First-principles data

| formula | symmetry | system | theory | remark | substitution energy E_sub [eV] |
|---|---|---|---|---|---|
| Mn2Ni9Sb | No. 123 | point defect Si_{Sb}, site fraction 1/4 | DFT-PBEsol | - | -1.28 |
| Fe3Al2Si | No. 164 | point defect In_{Si}, site fraction 1/9 | DFT-PBEsol | - | 2.79 |
| Cu2In | No. 227 | point defect Mg_{In}, site fraction 1/8 | vdW-DF-cx | doubtful: it includes the strain energy of another functional's geometry | -0.47 |
| SrCaPb | No. 62 | point defect Sn_{Pb}, site fraction 1/8 | optB86b-vdW | doubtful: it includes the strain energy of another functional's geometry | -0.37 |
| ZrNiCuZn | No. 216 | point defect Mn_{Ni}, site fraction 1/8 | DFT-PBEsol | - | 1.45 |
| Cr3C2 | No. 63 | point defect Sn_{Cr} (site 1 of 2), site fraction 1/18 | MACE-MPA-0 (machine-learned potential) | - | 4.57 |
| Nb2Ni9Cu | No. 123 | point defect Au_{Cu}, site fraction 1/4 | r2SCAN+rVV10 | - | 0.28 |
| Mn3Ge | No. 221 | point defect Pt_{Ge}, site fraction 1/8 | DFT-HSE06 | doubtful: it includes the strain energy of another functional's geometry | -0.09 |
| La2Se3 | No. 11 | point defect Te_{Se} (4-fold site), site fraction 1/24 | DFT-HSE06 | - | 0.91 |
| hexagonal ZrP | No. 194 | point defect Sb_{P} (site 1 of 2), site fraction 1/16 | WC | doubtful: it includes the strain energy of another functional's geometry | 2.80 |
| Ag4InBi | No. 216 | point defect Pb_{In}, site fraction 1/4 | DFT (LDA) | doubtful: it includes the strain energy of another functional's geometry | -0.18 |
| 2H-SnS2 | - | point defect Bi_{Sn}, site fraction 1/9 | optB88-vdW | doubtful: it includes the strain energy of another functional's geometry | 1.15 |
| beta-PbO2 | P42/mnm | Sc substituting for Pb, 1 in 8 | rSCAN | doubtful: it includes the strain energy of another functional's geometry | -5.00 |
| Zr3SSe5 | No. 156 | point defect Sn_{Zr} (site 1 of 3), site fraction 1/12 | r2SCAN+rVV10 | - | 4.09 |
| BaIn2Sb | No. 99 | point defect Sn_{In}, site fraction 1/16 | vdW-DF | doubtful: it includes the strain energy of another functional's geometry | 0.32 |
| HfZr3Al2C2 | P3m1 | N substituting for C (next to 6 Zr), 1 in 8 | BEEF-vdW | doubtful: it includes the strain energy of another functional's geometry | -1.72 |
| RbPS3 | No. 71 | point defect Sb_{P}, site fraction 1/8 | DFT-HSE06 | doubtful: it includes the strain energy of another functional's geometry | 1.33 |
| KInS | Cmcm | As substituting for S, 1 in 12 | DFT-r2SCAN | doubtful | 2.04 |
| Ca2LaIn9 | P4/mmm | Sr substituting for Ca, 1 in 4 | WC | doubtful: it includes the strain energy of another functional's geometry | 0.04 |
| Mg3Cd3S4Te2 | P3m1 | Sb substituting for Te (next to 3 Cd and 1 Mg), 1 in 8 | DFT-HSE06 | doubtful: it includes the strain energy of another functional's geometry | 1.70 |
| Mg3In | No. 194 | point defect Sn_{In}, site fraction 1/12 | r2SCAN+rVV10 | doubtful | -0.04 |
| TiWN | No. 109 | point defect S_{N}, site fraction 1/10 | OFR2 | doubtful: it includes the strain energy of another functional's geometry | 3.02 |
| LiBiF4 | I41/a | S substituting for F, 1 in 16 | DFT-r2SCAN | - | 5.38 |
| NiAs-type SnCu | - | point defect Ti_{Sn}, site fraction 1/16 | BEEF-vdW | doubtful | 0.99 |
| zinc-blende ZnS | - | point defect Si_{S}, site fraction 1/16 | BEEF-vdW | - | 4.63 |
| Rh2Cu5 | P-1 | Zn substituting for Cu (next to 8 Cu and 4 Rh), 1 in 20 | DFT-PBEsol | - | -0.68 |
| Y3CuGeS7 | No. 173 | point defect Se_{S} (site 2 of 3), site fraction 1/28 | r2SCAN+D3(BJ)-ATM | - | 0.53 |
| rhombohedral Bi2Se3 | No. 166 | Bi-site vanadium, site fraction 1/14 | r2SCAN+rVV10 | - | -0.69 |
| TaNb4Se2S2 | C2/m | P substituting for S, 1 in 6 | SOGGA | - | 0.15 |
| ilmenite-type MgGeO3 | R-3 | W substituting for Ge, 1 in 8 | vdW-DF-cx | doubtful: it includes the strain energy of another functional's geometry | 0.97 |
| VNbCSn | No. 164 | point defect Cr_{V}, site fraction 1/8 | DFT-r2SCAN | doubtful | 0.91 |
| AsSBr | No. 11 | point defect Zn_{As}, site fraction 1/8 | PET-OMat-S (machine-learned potential) | doubtful: it includes the strain energy of another functional's geometry | -0.57 |